Simulation summary

r2SCAN meta-GGA gives an O vacancy near the interface of a-Al₂O₃ on In₂O₃(001) in the bixbyite (Ia-3) structure (4.0 Å into the amorphous Al2O3 from interface 1, at a site bonded to 3 Al) (remark: one site in one model; one charge is only metastable; includes a wider rearrangement of the stack; not converged with the cell's size; a lower structure may be missing; the same calculation in HSE06 missed its lab check) a thermodynamic charge transition level ε(+2/+1) above the valence-band maximum of bixbyite In₂O₃ of 3.31 eV and a thermodynamic charge transition level ε(+2/0) above the valence-band maximum of bixbyite In₂O₃ of 2.85 eV.